Simulation summary

crystal & space group & system & theory & remark & result \\
\hline
amorphous In-Ga-Zn oxide (In:Ga:Zn = 2:1:1) & - & O atom (bonded to 3 In and 1 Zn; 3.52 Å from the defect) at interstitial H (charge +1; as a hydroxyl; nearest metals Ga at 2.5 Å, In at 2.6 Å, In at 2.6 Å, Zn at 2.8 Å and In at 2.9 Å) & r²SCAN & such values missed their lab check; a learned potential made the glass & quadrupole coupling C_Q of ¹⁷O 3.10 MHz; field-gradient asymmetry η 0.70 \\
isolated neutral O–Co diatomic system & - & most stable electronic state found, E = 0 for the dissociated atoms & scalar-relativistic CCSD(T) & not checked against measurements & interaction energy (0.125 Å apart) 10452.2 eV; interaction energy (0.15 Å apart) 7561.0 eV; interaction energy (0.2 Å apart) 4286.1 eV; interaction energy (0.25 Å apart) 2647.7 eV; interaction energy (0.3 Å apart) 1756.9 eV; interaction energy (0.35 Å apart) 1225.4 eV \\
bare copper(111) & - & reaction CoCp2 → C10H9Co* + H* (by C-H scission; CoCp2 = bis(cyclopentadienyl)cobalt) at a full inhibitor layer of butanethiol (bound by BuSH → C4H9S* + ½ H2; 6.1 per nm²), surface cell area 1.48 nm² & rev-vdW-DF2//r2SCAN+rVV10 & not checked against measurements; a structure isn't fully relaxed; a surface atom is drawn up, over an unknown barrier; from a constrained structure, not a true saddle; includes a rearrangement of the surface; the inhibitors move aside, over an unknown barrier & transition-state energy (relative to the separated reactants) 3.69 eV; activation barrier (from the adsorbed state) 4.01 eV; shift of the transition-state energy by the inhibitor (inhibited less uninhibited surface, each at its best site) 3.69 eV \\
6-cation-layer rutile (P42/mnm) TiO2(101) slab in vacuum & - & equilibrium in-plane lattice, per-area values based on the as-cut area, adsorbate-free & r2SCAN+rVV10 & not checked against measurements; these methods wrongly put other TiO2 phases below rutile & energy relative to the bulk rutile (P42/mnm) phase 380.0 meV per cation \\
wurtzite GaN & P63mc & Hg on Ga's site, charge -1, no free-carrier scattering, 1e20 defects/cm³ & r2SCAN + T-matrix and Boltzmann transport & this method missed its lab check on dopants that give free carriers & mean phonon-defect scattering rate from the mass change alone (1 THz) 0.19 ns⁻¹; mean phonon-defect scattering rate from the mass change alone (1.5 THz) 1.2 ns⁻¹; mean phonon-defect scattering rate from the mass change alone (2 THz) 5.6 ns⁻¹; mean phonon-defect scattering rate from the mass change alone (3 THz) 120 ns⁻¹; mean phonon-defect scattering rate from the mass change alone (4 THz) 73 ns⁻¹; mean phonon-defect scattering rate from the mass change alone (6 THz) 33 ns⁻¹ \\
CH3C(CH)O* + O* → CH3C(C)O* + OH* step on the (111) surface of Ni & - & - & RPBE//rev-vdW-DF2 & - & activation barrier from the separately adsorbed reactants 1.38 eV \\
gaseous Ir(acac)(cod) & - & name: (acetylacetonato)(1,5-cyclooctadiene)iridium & binary-encounter-Bethe (BEB) theory on Hartree-Fock orbitals with an ωB97M-V threshold & not checked against measurements; Hartree-Fock's electronic state may differ from DFT's & electron-impact ionization rate coefficient (Maxwellian electrons, kT = 2 eV) 1.6e-15 m³/s; electron-impact ionization rate coefficient (Maxwellian electrons, kT = 3 eV) 9.8e-15 m³/s; electron-impact ionization rate coefficient (Maxwellian electrons, kT = 5 eV) 5.6e-14 m³/s; electron-impact ionization rate coefficient (Maxwellian electrons, kT = 10 eV) 2.7e-13 m³/s \\
gaseous Mo(NtBu)2F2 & - & name: bis(tert-butylimido)difluoromolybdenum & B2GP-PLYP-D3(BJ)//ωB97X-D3(BJ) & not checked against measurements & vertical electron affinity -0.31 eV; adiabatic electron affinity 0.88 eV; anion vertical detachment energy 1.52 eV \\
atomic N on the Si-terminated tetragonal MoSi2(112) surface & - & N areal density 1.2 nm⁻², minimum-energy site & rev-vdW-DF2 & - & height of N above the clean surface's top atoms 0.49 Å; distance from N to the nearest Si 1.72 Å; Bader charge of N -1.91 e \\
B at the coherent twin boundary of a Σ3 (111)[1-10] symmetric tilt bicrystal of fcc Rh & - & number of solute atoms per unit GB area = 1.33 nm⁻² & r²SCAN & this method missed its lab check; the solute's site lies off the boundary plane & segregation energy from its most stable site in bulk Rh (negative if bound) (most stable site) 0.01 eV \\
a-Al2O3 (7.2 OH/nm²) & - & S atom (bonded to H and C, and to Al of the surface) of intact adsorbed EtSH, surface coverage 0.90 nm⁻² & HSE06 ΔSCF on r2SCAN+rVV10 geometries & its lab check passed, but had no case like this; one small patch, and a learned potential made the glass; the surface is metastable, as it has a lower form & core-level S 2p3/2 binding energy (from the vacuum level of the adsorbate-free surface, calibrated to one measured line) 169.47 eV \\
reaction Ta(HBr)N* → TaN* + HBr* on N-terminated ε-TaN(10-11) & - & - & harmonic transition-state theory on r2SCAN+rVV10//rev-vdW-DF2 & the same calculation in rev-vdW-DF2 missed its lab check on barriers; further bonds break past the saddle & log10 of the forward rate constant in s⁻¹ (200 °C) 2.6; log10 of the forward rate constant in s⁻¹ (300 °C) 4.4; log10 of the forward rate constant in s⁻¹ (400 °C) 5.6; log10 of the backward rate constant in s⁻¹ (300 °C, per site at unit coverages) 2.7 \\